DFT results

Within r²SCAN+rVV10, a single Ta atom adsorbed on the pristine β-Mo2N(001) surface (unreacted adsorbed state) (remark: this method missed its lab check; the slab's magnetism may be an artefact) is found to have a binding energy relative to the free atom (positive = bound) of 6.28 eV.
Within binary-encounter-Bethe (BEB) theory on Hartree-Fock orbitals with an ωB97M-V threshold, gaseous SnMe3(GeH3) (name: (germyl)trimethyltin) (remark: not checked against measurements) is found to have a peak electron-impact total ionization cross section (TICS) of 17.6 Å² and an E(σ_max) for electron-impact ionization of 64 eV.